## baddeleyite-type HfO2, nearest-neighbor Ba_Hf–Cu_i pair, charge 0, spin 1/2, about C1 symmetry, nucleus: Ba with 7 O at 2.35 to 2.62 Å, part of the defect, 3.13 Å from the atom with the most spin
HSE06 results
atomic spin population (Voronoi partitioning): -0.001 electrons
d contribution to the site's PAW-sphere spin magnetisation: -0.001 electrons